First-principles data

r2SCAN+rVV10 run on anion-doped polar o-ZrO2 with 3.12% of the anion sites occupied by N and 1.56% of the O sites vacant as charge compensation, clamped to the polar phase's (111) plane at -2% biaxial strain, in its own lowest orientation, Zr32O61N2 cell finished: effective coordination number of Zr = 6.7, mean bond length of Zr = 2.133 Å, effective coordination number of O = 3.4, mean bond length of O = 2.133 Å, effective coordination number of N = 3.9, mean bond length of N = 2.121 Å
optB88-vdW//rev-vdW-DF2 run on Co(Me-amd)2 adsorbed on Co/Si-terminated CoSi(100) precovered with 5.1 CH3 per nm², 1.56 nm² cell, Me-amd: N,N'-dimethylacetamidinate (remark: the same calculation in rev-vdW-DF2 missed its lab check on clean surfaces) finished: adsorption energy (negative if bound) = -3.34 eV, change in adsorption energy from the clean surface (positive if weaker) = 1.56 eV
LAK on r2SCAN geometries run on Ge (Fd-3m) with V on 1.56% of the Ge sites (6.8×10²⁰ cm⁻³), periodic array of neutral dopants, at the undoped r2SCAN lattice, no spin-orbit coupling, conduction band edge taken at L (remark: not checked against measurements) finished: mean energy of the minority-spin V d level in the conduction band (above the valence band edge) = 1.98 eV, bottom of the minority-spin V d level in the conduction band (above the valence band edge) = 1.55 eV, top of the minority-spin V d level in the conduction band (above the valence band edge) = 2.59 eV, filling of the minority-spin V d level in the conduction band = 0.0 %, share on V of the minority-spin V d level in the conduction band = 30 %
DFT (r2SCAN) run on O-vacancy–N complex near the SiO2/Si0.75Ge0.25(001) interface (Si0.75Ge0.25 strained to Si), 0.3 Å into the Si0.75Ge0.25 from interface 1 (remark: one site in one model; not checked against measurements) finished: binding energy (positive if bound) relative to a free N atom (charge 0 before and after) = 5.84 eV, binding energy (positive if bound) relative to a free N atom (Fermi level at the VBM of Si0.75Ge0.25) = 5.97 eV, binding energy (positive if bound) relative to a free N atom (Fermi level at mid-gap of Si0.75Ge0.25) = 6.25 eV, binding energy (positive if bound) relative to a free N atom (Fermi level at the CBM of Si0.75Ge0.25) = 6.54 eV